Simulation summary

Ta3MnS8 (R-3m)
functional: r2SCAN+rVV10
density of states within about 0.4 eV of the Fermi level: 0.392 states/eV per atom
spin polarisation near the Fermi level: 25.28 %
highest zone-centre vibration of the computed cell: 369.3 cm⁻¹
largest spin moment on one atom: 3.899 μB
energy of mixing from MnS2 and TaS2 in the R-3m structure: -2.880 meV/atom

Hf2Pd3Ag (P4mm)
functional: rev-vdW-DF2
density of states within about 0.4 eV of the Fermi level: 0.414 states/eV per atom

Mg5CdIr4Ag2 (I4/mmm)
functional: DFT-LDA
density of states within about 0.4 eV of the Fermi level: 0.393 states/eV per atom

Y3PdAg2 (P4/mmm)
functional: DFT (PBEsol)
density of states within about 0.4 eV of the Fermi level: 0.750 states/eV per atom

SnSTe (F-43m)
functional: TM
density of states within about 0.4 eV of the Fermi level: 0.302 states/eV per atom

L12 TiAl3 (Pm-3m)
functional: BEEF-vdW
density of states within about 0.4 eV of the Fermi level: 0.572 states/eV per atom

intermetallic TaNbW8Mo2 (P-1)
functional: r2SCAN meta-GGA
density of states within about 0.4 eV of the Fermi level: 0.381 states/eV per atom
highest zone-centre vibration of the computed cell: 266.1 cm⁻¹
energy of mixing from NbW4Mo and TaW4Mo in the C2/m structure: 0.039 meV/atom

InGa2N2Sb (Cm)
functional: DFT (PBEsol)
remark: doubtful
density of states within about 0.4 eV of the Fermi level: 0.171 states/eV per atom

paramontroseite VO2, +3.6% shear strain between [001] and [100]
functional: DFT-LDA
density of states within about 0.4 eV of the Fermi level: 0.613 states/eV per atom
spin polarisation near the Fermi level: 63.70 %
largest spin moment on one atom: 0.979 μB

La2MgZnN (lanthanum magnesium zinc nitride) (P4/mmm)
functional: v2-sregTM
density of states within about 0.4 eV of the Fermi level: 0.677 states/eV per atom

Ga3N2As (P3m1), +1% biaxial strain in the (10-10) plane
functional: AM05
density of states within about 0.4 eV of the Fermi level: 0.101 states/eV per atom

intermetallic Nb3Fe2Pd (P4/mmm)
functional: MS2
density of states within about 0.4 eV of the Fermi level: 0.865 states/eV per atom
spin polarisation near the Fermi level: 32.27 %
largest spin moment on one atom: 1.394 μB

SrAuSi3 (Fmm2)
functional: DFT (PBEsol)
density of states within about 0.4 eV of the Fermi level: 0.255 states/eV per atom

intermetallic Ta2NbV3Mn6 (Cmmm), +3% biaxial strain in the (010) plane
functional: mBEEF
density of states within about 0.4 eV of the Fermi level: 0.380 states/eV per atom

BaScSb (P4/nmm)
functional: vdW-DF3-opt1
remark: doubtful: the average over energy may be far from the value at the Fermi level itself, and can even change the other way
density of states within about 0.4 eV of the Fermi level: 1.371 states/eV per atom

Ta3Ga2B2 (tantalum gallium boride) (Immm)
functional: HSE12
density of states within about 0.4 eV of the Fermi level: 0.279 states/eV per atom

intermetallic CuAg2Sn (C2/m)
functional: AM05
density of states within about 0.4 eV of the Fermi level: 0.303 states/eV per atom

intermetallic Ru2Rh4In5Ga (I4mm)
functional: DFT-LDA
density of states within about 0.4 eV of the Fermi level: 0.441 states/eV per atom

V3SnC2 (vanadium tin carbide) (P6_3/mmc)
functional: DFT (PBEsol)
density of states within about 0.4 eV of the Fermi level: 0.825 states/eV per atom
shear modulus (Hill average): 96.04 GPa
Young's modulus (Hill average): 248.1 GPa
elastic constant C11: 339.9 GPa
elastic constant C12: 128.8 GPa
elastic constant C13: 128.0 GPa

intermetallic NiPdAu2Sn8 (I4/mmm)
functional: TPSS
density of states within about 0.4 eV of the Fermi level: 0.470 states/eV per atom

K2InLiTeSe (I212121), on the lattice of K2NaLiTeSe
functional: AM05
density of states within about 0.4 eV of the Fermi level: 0.207 states/eV per atom

Mn6InGaC2 (manganese indium gallium carbide) (Fm-3m)
functional: DFT (PBEsol)
density of states within about 0.4 eV of the Fermi level: 0.905 states/eV per atom
spin polarisation near the Fermi level: -28.59 %
shear modulus (Hill average): 132.4 GPa
Young's modulus (Hill average): 333.4 GPa
highest zone-centre vibration of the computed cell: 707.3 cm⁻¹
largest spin moment on one atom: 1.276 μB

intermetallic Ti3WCo2 (P4/mmm)
functional: WC
density of states within about 0.4 eV of the Fermi level: 0.953 states/eV per atom

intermetallic TaNb2Al9 (Fmmm)
functional: DFT (PBEsol)
density of states within about 0.4 eV of the Fermi level: 0.170 states/eV per atom
shear modulus (Hill average): 110.5 GPa
Young's modulus (Hill average): 260.8 GPa
Poisson's ratio (Hill average): 0.179
longitudinal speed of sound in a polycrystal: 7.240 km/s
transverse speed of sound in a polycrystal: 4.526 km/s